ωB97X-D3(BJ) run on gaseous CrO2(OiPr)2⁻, doublet, anion of: diisopropoxodioxochromium finished: lowest Hirshfeld spin population on one isopropoxo ligand = 0.04, highest Hirshfeld spin population on one isopropoxo ligand = 0.05